According to PBEsol, Te incorporated on the Br sublattice in ordered FrCl0.25Br0.75 in Pm-3m, no. 221 (substituted fraction x = 1/12) has a total spin moment ms of the cell of 1 μB and a maximum site-projected spin moment of 0.753 μB.

According to LDA, Si incorporated on the In sublattice (site 2 of 2) in KInBr3 in P-3, no. 147 (substituted fraction x = 1/8) (remark: doubtful: the moment doesn't fit the electron count, so bands are partly filled on this k-mesh) has a total spin moment ms of the cell of 0.897 μB and a maximum site-projected spin moment of 0.313 μB.

At the r2SCANh level, Ge incorporated on the Nb sublattice in trigonal LiNbO3 (substituted fraction x = 1/8) shows a total spin moment ms of the cell of 1 μB and a maximum site-projected spin moment of 0.249 μB.

According to r2SCAN, Zn incorporated on the Ga sublattice (site 2 of 2) in CaGa4O7 in C2/c, no. 15 (substituted fraction x = 1/8) has a total spin moment ms of the cell of 1 μB and a maximum site-projected spin moment of 0.270 μB.

At the r2SCAN level, a neutral As-site vacancy (site 1 of 2) in B5P2As2Sb in R3m, no. 160 (30-atom supercell) shows a total spin moment ms of the cell of 1.013 μB and a maximum site-projected spin moment of 0.242 μB.

According to r2SCAN+rVV10, a neutral Tl interstitial in TlNiGaF6 in P312 (27-atom cell) has a total spin moment ms of the cell of 5 μB and a maximum site-projected spin moment of 1.658 μB.

At the SCAN+rVV10 level, a neutral Cl-site vacancy in Cs2AgFeCl6 double perovskite (40-atom supercell) (remark: not the ground state) shows a total spin moment ms of the cell of 19 μB.

According to PBEsol, a neutral As-site vacancy in Ga3AlP2As2 in Fmm2, no. 42 (32-atom supercell) (remark: doubtful) has a total spin moment ms of the cell of 0.412 μB and a maximum site-projected spin moment of 0.038 μB.

According to PBEsol+U, Ga incorporated on the vanadium sublattice in Sr3V2O8 in R-3m, no. 166 (substituted fraction x = 1/4) (remark: doubtful: the moment doesn't fit the electron count, so bands are partly filled on this k-mesh) has a total spin moment ms of the cell of 0.749 μB and a maximum site-projected spin moment of 0.260 μB.

According to LDA, a neutral P-site vacancy in B3N2P in C222, no. 21 (72-atom supercell) has a total spin moment ms of the cell of 1 μB and a maximum site-projected spin moment of 0.281 μB.

According to HSE06, Bi incorporated on the Se sublattice (next to 3 In and 1 Mg) in MgMnIn4Se8 in R3m, no. 160 (substituted fraction x = 1/16) (remark: not the ground state) has a total spin moment ms of the cell of 9.232 μB and a maximum site-projected spin moment of 4.609 μB.

At the LDA level, a neutral In-site vacancy (site 3 of 4) in ordered In2S1.5Se1.5 in Cm, no. 8 (30-atom supercell) shows a total spin moment ms of the cell of 1 μB and a maximum site-projected spin moment of 0.444 μB.

At the LMBJ level, Sb substituting for Se in MgCd5S5Se in P3m1 (1 in 4) (remark: doubtful: the moment doesn't fit the electron count, so bands are partly filled on this k-mesh) shows a total spin moment ms of the cell of 0.778 μB and a maximum site-projected spin moment of 0.227 μB.

According to HISS, La incorporated on the Sr sublattice (site 2 of 2) in Sr3ScFe2O9 in P-3m1, no. 164 (substituted fraction x = 1/9) has a total spin moment ms of the cell of 22 μB and a maximum site-projected spin moment of 3.631 μB.

At the r2SCAN level, the neutral Cu interstitial in La3CoGaS7 in P6_3, no. 173 (24-atom supercell) shows a total spin moment ms of the cell of 5 μB and a maximum site-projected spin moment of 2.224 μB.

According to AM05, a neutral Li-site vacancy in LiO in P4_2/mnm, no. 136 (32-atom supercell) has a total spin moment ms of the cell of 0.999 μB and a maximum site-projected spin moment of 0.223 μB.

At the mBJ level, Ta incorporated on the Ge sublattice in half-Heusler TiPtGe (substituted fraction x = 1/8) shows a total spin moment ms of the cell of 1 μB and a maximum site-projected spin moment of 0.259 μB.

According to HSE06, a neutral S-site vacancy (site 1 of 4) in KV5S8 in C2/m, no. 12 (28-atom supercell) has a total spin moment ms of the cell of 22 μB and a maximum site-projected spin moment of 2.315 μB.

According to r2SCAN, Nb incorporated on the Al sublattice (next to 1 N) in Al6C3N2 in R-3m, no. 166 (substituted fraction x = 1/24) (remark: doubtful: the moment doesn't fit the electron count, so bands are partly filled on this k-mesh) has a total spin moment ms of the cell of 1.896 μB and a maximum site-projected spin moment of 0.648 μB.

According to HSE06, Si substituting for As in U2AsN2 in P-3m1 (16.7% Si) has a total spin moment ms of the cell of 17 μB and a maximum site-projected spin moment of 1.317 μB.

At the r2SCAN level, a neutral Zn-site vacancy in MgZn2O3 in P-3m1, no. 164 (24-atom supercell) shows a total spin moment ms of the cell of 2 μB and a maximum site-projected spin moment of 0.277 μB.

According to r2SCAN, Nb incorporated on the Zr sublattice in Ba2ZrTiO6 in P4mm, no. 99 (substituted fraction x = 1/4) (remark: doubtful) has a total spin moment ms of the cell of 0.333 μB and a maximum site-projected spin moment of 0.043 μB.

At the MN15-L level, V substituting for Si in 2H-SiC in P63mc (1 in 18) shows a total spin moment ms of the cell of 1 μB and a maximum site-projected spin moment of 1.100 μB.

At the PBEsol+SOC level, C incorporated on the O sublattice (4-fold site) in Zr3GeO8 in I-42m, no. 121 (substituted fraction x = 1/16) shows a total spin moment ms of the cell of 2 μB, a maximum site-projected spin moment of 0.723 μB and a magnitude of the largest atomic orbital magnetic moment of 0.001 μB.

At the optPBE-vdW level, Ge substituting for N in CsNO2 in P3121 (5.56% Ge) shows a total spin moment ms of the cell of 1 μB and a maximum site-projected spin moment of 0.222 μB.

According to HSE06, a neutral native vanadium interstitial in Ba3Hf2VO9 in P-3m1, no. 164 (30-atom supercell) has a total spin moment ms of the cell of 7 μB and a maximum site-projected spin moment of 2.130 μB.

According to r2SCAN, H incorporated on the O sublattice in zircon GdVO4 (substituted fraction x = 1/24) has a total spin moment ms of the cell of 43 μB and a maximum site-projected spin moment of 6.935 μB.

According to r2SCAN, N incorporated on the O sublattice in a sheet of MoTlOCl4 (substituted fraction x = 1/4) has a total spin moment ms of the cell of 3 μB and a maximum site-projected spin moment of 0.478 μB.

At the vdW-DF-cx level, N incorporated on the O sublattice (site 4 of 5) in LiC2H3O5 in P1, no. 1 (substituted fraction x = 1/20) shows a total spin moment ms of the cell of 1 μB and a maximum site-projected spin moment of 0.282 μB.

At the r2SCAN+D3(BJ) level, a neutral Si vacancy in stishovite (SiO2) in P42/mnm (24-atom cell) (remark: doubtful: the moment doesn't fit the electron count, so bands are partly filled on this k-mesh) shows a total spin moment ms of the cell of 3.879 μB and a maximum site-projected spin moment of 0.519 μB.

At the PBEsol level, S incorporated on the F sublattice in Rb2ZrF6 in P-3m1, no. 164 (substituted fraction x = 1/18) shows a total spin moment ms of the cell of 1 μB and a maximum site-projected spin moment of 0.677 μB.

According to r2SCAN, Mg incorporated on the Cu sublattice in Ba2CuO2F in R-3m, no. 166 (substituted fraction x = 1/7) has a total spin moment ms of the cell of 1 μB and a maximum site-projected spin moment of 0.049 μB.